DFT-PBEsol run on niobium chromium carbide Nb3CrC4 (space group Pm-3m, no. 221) finished: wavenumber of the lowest-lying optical phonon at the Brillouin zone centre (negative if imaginary) = 179.0 cm-1
DFT-PBEsol run on WNbGeSi3 (space group P4/mmm, no. 123) finished: wavenumber of the lowest-lying optical phonon at the Brillouin zone centre (negative if imaginary) = 88.17 cm-1, ab-plane electron-phonon resistivity at 300 K = 12.98 uOhm cm, phonon contribution to the c-axis resistivity at 300 K = 43.97 uOhm cm, electron-phonon coupling constant λ = 0.187, electron MFP at 300 K = 13.61 nm
DFT-PBEsol run on Ca2SeTe (space group P4/mmm, no. 123) finished: wavenumber of the lowest-lying optical phonon at the Brillouin zone centre (negative if imaginary) = 64.51 cm-1, isotropic average of the lattice thermal conductivity tensor at 300 K = 7.016 W m-1 K-1, 300 K lattice thermal conductivity (LTC) transverse to the c axis = 7.407 W m-1 K-1, c-axis lattice thermal conductivity at 300 K = 6.235 W m-1 K-1, average lattice thermal conductivity of the isotopically pure crystal at 300 K = 7.277 W m-1 K-1
PET-OMat-S (machine-learned potential) run on SnGe2Si5 (space group Pmm2, no. 25), -3.6% (100) biaxial strain finished: wavenumber of the lowest-lying optical phonon at the Brillouin zone centre (negative if imaginary) = 62.48 cm-1
PET-MAD-S 1.6 (machine-learned potential) run on cadmium mercury telluride Cd4HgTe5 (space group R3m, no. 160) finished: wavenumber of the lowest-lying optical phonon at the Brillouin zone centre (negative if imaginary) = 10.53 cm-1
DFT (LDA) run on cadmium tin telluride Cd3SnTe4 (space group I-42m, no. 121) finished: wavenumber of the lowest-lying optical phonon at the Brillouin zone centre (negative if imaginary) = 22.49 cm-1
DFT (LDA) run on ZrSn2S4Se2 (space group Cm, no. 8) finished: wavenumber of the lowest-lying optical phonon at the Brillouin zone centre (negative if imaginary) = 38.73 cm-1
r2SCAN+D3(BJ)-ATM run on Rb4I3BrF4 (space group Amm2, no. 38), +1.5% axial strain in the [001] direction finished: wavenumber of the lowest-lying optical phonon at the Brillouin zone centre (negative if imaginary) = 24.88 cm-1, average high-frequency dielectric constant = 2.837, long-wavelength index of refraction (isotropic average) = 1.685